Formula	Space group	Case	Functional	Remark	Electron effective mass m* [m_e]
AgAsO3	C2/m	-	r2SCAN	-	0.28
tetragonal ordered Ga0.2Al0.8Sb	I-4, tetragonal	-	r²SCAN+D3(BJ)	doubtful	0.29
orthorhombic NbAg3Se2Te2	Cmm2, orthorhombic	-	HSE06	doubtful	1.02
triclinic Zn4Mg4Se3S5	P1, triclinic	-	PBEsol	-	0.19
trigonal Ga6Se5S	P3m1, trigonal	-	MGGAC	-	0.57
rhombohedral HgZrSe2	R3m, rhombohedral	-	r2SCAN	-	0.41
trigonal BaSrNI	P-3m1, trigonal	-	r2SCAN	-	0.87
orthorhombic Bi2BaS4	Cmcm, orthorhombic	-	r2SCAN	-	0.28
Li2HgS2	I4/mmm	-	PBEsol	-	0.37
cubic ordered SrTe0.25S0.75	Pm-3m, cubic	-	vdW-DF3-opt1	-	0.38
monoclinic PbSrBa2Te4	P2/m, monoclinic	-	LDA	doubtful	0.41
orthorhombic Be2Na2AsP	Imma, orthorhombic	-	AM05	doubtful	0.50
KAuGe2	P4/mmm	-	optPBE-vdW	doubtful: the gap is so narrow that the bands may be inverted	0.44
tetragonal AgRb3Br2	I4/mmm, tetragonal	-	PBEsol	-	0.44
monoclinic Ga3InP2Sb2	C2, monoclinic	-	LDA	-	0.04
In5NP3As	Imm2	-	r2SCAN	doubtful: the gap is so narrow that the bands may be inverted	0.03
tetragonal ordered Mg0.8Zn0.2S	I4/m, tetragonal	-	r²SCAN+D3(BJ)	-	0.43
monoclinic GaAlCa2Sb2O10	C2, monoclinic	-	r2SCAN	-	0.39
hexagonal MoWS2Se2	P-6m2, hexagonal	-	rVV10	-	0.46
cubic AuSrBaSb	F-43m, cubic	-	MS2	-	0.16
Rb2NbMnF6	Fm-3m	-	SCAN+rVV10	-	0.47
trigonal AlScYN3	P3m1, trigonal	+1% [0001] uniaxial strain	LAK	-	0.34
trigonal Li3F2Cl	P-3m1, trigonal	-	WC	-	0.75
KNaCdS2	I-4m2	-	HSE06	-	0.26